r2SCAN+rVV10 with HSE06 band edges gives a calcium sulfide (100)/zinc aluminum selenide (100) junction a valence band offset (film relative to the substrate) of 2.12 eV and a conduction band offset (film relative to the substrate) of 2.29 eV.

r2SCAN+rVV10 gives zirconium(0001)/zirconium ditelluride (0001) a work of separation of 1.78 J/m², a shortest nearest-neighbor distance across the interface of 2.83 Å and a ΔΦ (film relative to the substrate) of -0.689 eV.

r2SCAN+rVV10 predicts that Fm-3m Co2FeAl(100) on Fm-3m LiCl(100) (remark: this method failed a lab check: work of separation) has a work of separation of 0.489 J/m².

r2SCAN+rVV10 gives monolayer WSi2N4 on Ru(10-11) an unrelaxed separation energy per unit area of 0.614 J/m², a monolayer–substrate separation of 2.59 Å, a work function Φ of the contact of 5.10 eV and an E_vac(with sheet) − E_vac(without sheet) of -1.62 eV.